## OsSi in Pm-3m, free-standing 3.95 nm thick (110) film, 19 atomic layers
PBEsol on rescaled r²SCAN geometries results
remark: not checked against measurements
formation energy per atom relative to the parent bulk crystal at 0 K: 0.083 eV/atom
energy relative to bulk, normalised to the nominal surface area (T = 0 K): 2.06 J/m^2

## HfN in Fm-3m, free-standing 0.43 nm diameter [111] nanowire, 10 atoms per repeat, as Hf5N5
RPBE on rescaled r²SCAN geometries results
remark: not checked against measurements
formation energy per atom relative to the parent bulk crystal at 0 K: 1.624 eV/atom
energy relative to bulk, normalised to the nominal surface area (T = 0 K): 2.40 J/m^2